* Ga15V48BC16 [Pmm2], compare: mixture: RPBE against the same mixture relaxed again RPBE reaction energy for formation from the competing phases 13 meV per atom
* Mo3Ge2Si4 [Fmmm], compare: mixture: RPBE against the same mixture relaxed again RPBE reaction energy for formation from the competing phases 35 meV per atom
* L12 Pt3Mg, compare: mixture: RPBE against the same mixture RPBE reaction energy for formation from the competing phases -40 meV per atom
* PbGe24Si11O72 [P2], compare: mixture: RPBE against the same mixture relaxed again RPBE reaction energy for formation from the competing phases -36 meV per atom
* Hf7CaS12 [C2/m], compare: mixture: RPBE against the same mixture relaxed again RPBE reaction energy for formation from the competing phases 28 meV per atom
* PtTa7B8 [Pmmn], compare: mixture: RPBE against the same mixture RPBE reaction energy for formation from the competing phases 6 meV per atom
* Heusler AlTiFe2, compare: mixture: RPBE against the same mixture relaxed again RPBE reaction energy for formation from the competing phases -68 meV per atom
* Al4BeB2O10 [P21/c], compare: mixture: RPBE against the same mixture RPBE reaction energy for formation from the competing phases 89 meV per atom
* BiPt2Y2Sm3 [I-42m], compare: mixture: RPBE against the same mixture relaxed again RPBE reaction energy for formation from the competing phases 23 meV per atom
* Al4IrRa [Pmma], compare: mixture: RPBE against the same mixture RPBE reaction energy for formation from the competing phases 45 meV per atom
* MgGeV2O8 [C2/m], compare: mixture: RPBE against the same mixture relaxed again RPBE reaction energy for formation from the competing phases 32 meV per atom
* Co11Fe7 [Cmmm], compare: mixture: RPBE against the same mixture relaxed again RPBE reaction energy for formation from the competing phases 36 meV per atom
* Ti9Hf3K4N16 [Pm], compare: mixture: RPBE against the same mixture relaxed again RPBE reaction energy for formation from the competing phases 69 meV per atom
* Ta4Ti2CaN10 [Cm], compare: mixture: RPBE against the same mixture relaxed again RPBE reaction energy for formation from the competing phases 34 meV per atom
* YIrSi [Pnma], compare: mixture: RPBE against the same mixture relaxed again RPBE reaction energy for formation from the competing phases -24 meV per atom
* Ni23Y6 [Fm-3m], compare: mixture: RPBE against the same mixture relaxed again RPBE reaction energy for formation from the competing phases 44 meV per atom